According to r2SCAN meta-GGA, CuTiTeO6 [C2/c] has a shortest Ti–O distance of 1.89 angstrom, a shortest Te–O distance of 1.90 angstrom and a shortest Cu–O distance of 1.98 angstrom.
At the r2SCAN meta-GGA level, Sc4ZrCo [C2/m] shows a shortest Sc–Co distance of 2.64 angstrom and a shortest Sc–Zr distance of 3.09 angstrom.
At the r2SCAN meta-GGA level, Ti2TaAl3 [Cmmm] shows a dNN(Al–Al) of 2.80 angstrom and a shortest Ti–Ta distance of 2.81 angstrom.
According to r2SCAN meta-GGA, LaNi3Ge2 [P63/mmc] has a shortest Ni–Ge distance of 2.36 angstrom, a dNN(Ni–Ni) of 2.53 angstrom and a shortest La–Ge distance of 3.12 angstrom.
At the r2SCAN+rVV10 level, GaGeS [R-3m] shows a dNN(Ge–Ge) of 2.36 angstrom and a shortest Ga–S distance of 2.38 angstrom.
At the r2SCAN meta-GGA level, Na3AlO3 [P21/c] shows a shortest Al–O distance of 1.72 angstrom and a shortest Na–O distance of 2.21 angstrom.
At the r2SCAN meta-GGA level, FrNa4Hg3F12 [Im-3] shows a shortest Hg–F distance of 2.16 angstrom, a shortest Na–F distance of 2.27 angstrom and a shortest Fr–F distance of 3.15 angstrom.
According to r2SCAN meta-GGA, Hf3Nb2Sn3 [P63/mcm] has a dNN(Nb–Nb) of 2.79 angstrom and a shortest Hf–Sn distance of 2.87 angstrom.
According to r2SCAN meta-GGA, Ba6Ag2Zn [Immm] has a dNN(Ag–Ag) of 2.81 angstrom, a shortest Ba–Ag distance of 3.37 angstrom and a shortest Ba–Zn distance of 3.59 angstrom.
At the r2SCAN+rVV10 level, CsGdCdSe3 [Cmcm] shows a shortest Cd–Se distance of 2.60 angstrom, a shortest Gd–Se distance of 2.92 angstrom and a shortest Cs–Se distance of 3.60 angstrom.
At the r2SCAN+U level, V2(SO4)3 [C2/c] shows a shortest S–O distance of 1.42 angstrom and a shortest V–O distance of 1.95 angstrom.
According to r2SCAN meta-GGA, NaCa2TcO5 [Immm] has a shortest Tc–O distance of 1.89 angstrom, a shortest Ca–O distance of 2.26 angstrom and a shortest Na–O distance of 2.85 angstrom.
According to r2SCAN meta-GGA, ordered Au3In0.75Al0.25 [P4/mmm] has a shortest Au–Al distance of 2.84 angstrom, a dNN(Au–Au) of 2.84 angstrom and a shortest Au–In distance of 2.94 angstrom.
According to r2SCAN meta-GGA, Sr4WN4Cl2 [P21/m] has a shortest W–N distance of 1.86 angstrom, a shortest Sr–N distance of 2.49 angstrom and a shortest Sr–Cl distance of 2.96 angstrom.
At the r2SCAN meta-GGA level, Y2NiPt3Ga2 [P3m1] shows a shortest Ni–Ga distance of 2.55 angstrom, a shortest Pt–Ga distance of 2.57 angstrom, a shortest Y–Pt distance of 2.87 angstrom and a shortest Y–Ni distance of 2.88 angstrom.
According to r2SCAN meta-GGA, FeNb4C2S4 [P2/m] has a shortest Nb–C distance of 2.21 angstrom and a shortest Fe–S distance of 2.41 angstrom.
At the r2SCAN meta-GGA level, CsRb2Sn2F7 [C2/m] shows a shortest Sn–F distance of 2.06 angstrom, a shortest Rb–F distance of 2.68 angstrom and a shortest Cs–F distance of 3.23 angstrom.
According to r2SCAN meta-GGA, MnPd6Ag [P4/mmm] has a shortest Mn–Pd distance of 2.75 angstrom, a dNN(Pd–Pd) of 2.75 angstrom and a shortest Pd–Ag distance of 2.77 angstrom.
According to r2SCAN+rVV10, Rb5GaI6 [C2/m] has a shortest Ga–I distance of 3.41 angstrom and a shortest Rb–I distance of 3.59 angstrom.
According to r2SCAN meta-GGA, VCrAl [C2/m] has a shortest V–Cr distance of 2.58 angstrom and a shortest Cr–Al distance of 2.64 angstrom.
According to r2SCAN+U+rVV10, CsFeCl4 [Pnma] has a shortest Fe–Cl distance of 2.20 angstrom and a shortest Cs–Cl distance of 3.50 angstrom.
At the r2SCAN meta-GGA level, ordered Zr0.2Ti0.8Ir [P4/mmm] shows a shortest Ti–Ir distance of 2.61 angstrom and a shortest Zr–Ir distance of 2.94 angstrom.
According to r2SCAN+rVV10, C11H11F3N2O4S [P-1] has a shortest O–S distance of 1.45 angstrom.
According to r2SCAN meta-GGA, La2Fe2Sn2C [C2/m] has a shortest Fe–C distance of 1.81 angstrom, a shortest Fe–Sn distance of 2.59 angstrom and a shortest La–C distance of 2.82 angstrom.
At the r2SCAN meta-GGA level, Li4PaO5 [I4/m] shows a shortest Li–O distance of 2.02 angstrom and a shortest Pa–O distance of 2.09 angstrom.
According to r2SCAN+rVV10, C10H9NO6 [P-1] has a shortest C–H distance of 1.08 angstrom, a shortest C–O distance of 1.21 angstrom, a shortest O–N distance of 1.22 angstrom and a dNN(C–C) of 1.39 angstrom.
According to r2SCAN meta-GGA, Sr3Au2Al3 [Cmcm] has a shortest Au–Al distance of 2.61 angstrom, a shortest Sr–Al distance of 3.23 angstrom and a shortest Sr–Au distance of 3.33 angstrom.
According to r2SCAN+U+rVV10, VBr2 [P-3m1] has a shortest V–Br distance of 2.65 angstrom.
According to r2SCAN meta-GGA, ZnTiSb(PO4)3 [R3c] has a shortest P–O distance of 1.50 angstrom, a shortest Ti–O distance of 1.90 angstrom, a shortest Zn–O distance of 2.11 angstrom and a shortest Sb–O distance of 2.14 angstrom.
At the r2SCAN meta-GGA level, CaIr2Al3 [Cmcm] shows a shortest Ir–Al distance of 2.47 angstrom and a shortest Ca–Al distance of 3.15 angstrom.
At the r2SCAN+U level, KUSiO5 [C2/c] shows a shortest Si–O distance of 1.64 angstrom, a shortest U–O distance of 2.08 angstrom and a shortest K–O distance of 2.53 angstrom.
At the r2SCAN meta-GGA level, ordered Mg0.5Zn1.5Rh [P21/m] shows a shortest Rh–Zn distance of 2.54 angstrom, a shortest Mg–Zn distance of 2.63 angstrom and a dNN(Zn–Zn) of 2.65 angstrom.